First-principles data

Boltzmann equation in r2SCAN run on AgCd2GaS4 [Pmn2_1] finished: coherence fraction κC/(κP + κC) at room temperature from r2SCAN BTE calculations = 5.36 %, ratio of largest to smallest principal lattice thermal conductivity at room temperature from the phonon Boltzmann equation at the r²SCAN level = 1.12, κ_lat along the lowest-conductivity axis (T = 300 K, BTE, r²SCAN) = 1.81 W/(m K), r2SCAN Boltzmann-equation mean phonon linewidth relative to frequency at room temperature = 2.21 %, average κL at room temperature (BTE, r2SCAN) = 1.93 W/(m K)
HSE run on half-Heusler ScPtSb finished: lattice thermal conductivity along the a axis at room temperature from the Boltzmann transport equation with HSE06 = 13.94 W/(m K), phononic thermal conductivity κph parallel to the crystallographic b axis at room temperature from the BTE at the HSE06 level = 13.94 W/(m K), lattice part of the thermal conductivity parallel to c at room temperature (Boltzmann transport theory, HSE06 hybrid DFT) = 13.94 W/(m K), Λ at κ_cum/κL = 0.5 (HSE06 phonon BTE, 300 K) = 91.5 nm, average lattice thermal conductivity without isotope scattering at room temperature from the Boltzmann transport equation using HSE06 = 14.03 W/(m K), Γ_4ph/Γ_total of heat-carrying phonons (HSE06, 300 K) = 3.9 %